[r²SCAN+rVV10] α-cristobalite SiO2(101) slab bearing 4.9 single silanols (≡Si-OH) per square nanometer of surface, gain peak (mostly the symmetric C-H stretch of CH3 bonded to N) in the infrared difference spectrum (after less before, reacting groups only, field normal to the surface, 20 cm-1 line width) of the step B-O-H* + Hf(NMe2)4 → B-O-Hf(NMe2)3* + HNMe2 (earlier: BCl3 binds at O-H and loses Cl as HCl, then H2O replaces the grafted group's Cl with OH, releasing HCl (twice)), in-plane cell area of 1.6 nm² (remark: not checked against measurements; the product may have lower forms): IR intensity gain per cell, expressed as a single line of equal peak height = 140 km/mol
[r²SCAN+rVV10] 2×1-reconstructed (100) face of germanium with each row consisting of identically oriented OH–Ge–Ge–H dimers, gain peak (mostly the bend of OH bonded to Ge) in the infrared difference spectrum (after less before, reacting groups only, field normal to the surface, 20 cm-1 line width) of the step O-H* + Hf(NMe2)4 → O-Hf(NMe2)3* + HNMe2, in-plane cell area of 1.3 nm² (remark: not checked against measurements; the product may have lower forms): IR intensity gain per cell, expressed as a single line of equal peak height = 5.2 km/mol